Simulation summary

TaNb7Pt4 [I4mm]
functional: RPA@r²SCAN
ΔH_mix relative to Nb₂Pt (P4/nmm) and Ta₂Pt (P4/nmm): -0.593 meV/atom